## Ag2AuSb3 (space group Fmm2)
MACE-MPA-0 (machine-learned potential) results
E_f: 0.12 eV/atom